DFT results

[r²SCAN] tetragonal ScMgNiRh (space group P4mm): first-neighbor distance r(Mg–Ni) = 2.68 angstrom, first-neighbor distance r(Mg–Rh) = 2.71 angstrom, first-neighbor distance r(Sc–Ni) = 2.71 angstrom
[r²SCAN] monoclinic Y2AgGa3 (space group Cm): plasma frequency = 3.42 eV, square root of the mean-square Fermi velocity = 4.64 ×10⁵ m/s, interconnect figure of merit ρλ = 21.2 ×10⁻¹⁶ Ω m², min. plasma freq. = 3.11 eV, largest principal plasma frequency = 3.80 eV, ρλ product along the best axis = 17.8 ×10⁻¹⁶ Ω m²
[r²SCAN] tetragonal CrAlP (space group I4mm): VB1–VB2 splitting = 1.15 eV
[r²SCAN] orthorhombic Ca2Rh2Cu (space group Immm): logarithmic volume derivative of the magnetic moment = 2.90, inverse volume compressibility = 79.4 GPa
[r²SCAN] tetragonal La2HfN2Te2 (space group I4/mmm): E_f = -1.8 eV atom⁻¹
[r²SCAN] orthorhombic TaNiB (space group Pnma): zz component of the Ta electric-field-gradient tensor in its principal axis system = -9.44 ×10²¹ V/m², quadrupole asymmetry parameter for tantalum = 0.05, size of the Ta NMR quadrupolar coupling C_Q = 724 MHz, highest ν_NQR(Ta) = 155 MHz, zz component of the Ni electric-field-gradient tensor in its principal axis system = 2.71 ×10²¹ V/m², quadrupole asymmetry parameter for nickel = 0.04
[r²SCAN] MnGaAm3S7 (space group P63): E_f = -1.6 eV atom⁻¹
[r2SCAN+U+rVV10] monoclinic Mn2RhI6 (space group C2/m): net magnetization = 0.0 μ_B/atom
[r²SCAN] orthorhombic La2Ni4Zn5 (space group Fmmm): La-5d N(E_F) per eV per La atom = 0.82, La-4f N(E_F) per eV per La atom = 0.085, Ni-3d N(E_F) per eV per Ni atom = 0.41, Zn-3d N(E_F) per eV per Zn atom = 0.012
[r2SCAN+rVV10] triclinic C19H16N2O2 (space group P-1): average Bader charge of C = 0.15 e, average Bader charge of H = 0.06 e, average Bader charge of O = -1.18 e, average Bader charge of N = -0.65 e
[r²SCAN] orthorhombic VNiRuIr (space group Pmmm): resistivity–mean free path product along the worst axis = 12.4 ×10⁻¹⁶ Ω m²
[r²SCAN] rhombohedral Zn2MnAl3S8 (space group R-3m): net magnetization = 0.3 μ_B/atom
[r²SCAN] rhombohedral Pb7TeO13 (space group R3m): first-neighbor distance r(Te–O) = 1.93 angstrom, first-neighbor distance r(Pb–O) = 2.14 angstrom
[HSE] elpasolite Cs2NaErCl6 (remark: 4f levels left out): calculated direct band gap = 6.71 eV
[r²SCAN] monoclinic SrCeAlS4 (space group P21/m): volume per atom = 24 Å3/atom
[r²SCAN] monoclinic Au8Zn2Ge (space group Cm): zz component of the Zn electric-field-gradient tensor in its principal axis system = -3.91 ×10²¹ V/m², quadrupole asymmetry parameter for zinc = 0.62, size of the Zn NMR quadrupolar coupling C_Q = 11.5 MHz, highest ν_NQR(Zn) = 3.25 MHz, zz component of the Ge electric-field-gradient tensor in its principal axis system = 2.59 ×10²¹ V/m², quadrupole asymmetry parameter for germanium = 0.30